Calculations on a Ga atom (bonded to 4 O at 1.80 to 1.90 Å) in amorphous InGaZnO4 cooled from the melt at 3 K/ps (non-defective cell, melt-quench realization 7) with r2SCAN with semicore states (remark: such values missed their lab check; a learned potential made the glass) yield a ⁷¹Ga QCC (C_Q) of 20.1 MHz.